| Formula | Space group | Theory | V/N [Å3/atom] |
|---|---|---|---|
| monoclinic Sr₃Pu₂HfAs₆ | C2/m, #12 | r2SCAN+rVV10 | 26.6 |
| cubic Fr₂ThBr₆ | Fm-3m, #225 | r2SCAN+rVV10 | 38.9 |
| C8H11FN6O7 | Cc | r2SCAN+rVV10 | 8.9 |
| UPu4O10 | I4/m | r2SCAN meta-GGA | 13.2 |
| C11H12BrClN2O2 | P-1 | r2SCAN+rVV10 | 10.5 |
| triclinic RbAs₂Se₄ | P-1, #2 | r2SCAN+rVV10 | 27.4 |
| rhombohedral Ni₂MnFe₃(PO₄)₆ | R3, #146 | r2SCAN+U | 11.8 |
| monoclinic Sc₂HfTaC₄ | P2/m, #10 | r2SCAN meta-GGA | 12.1 |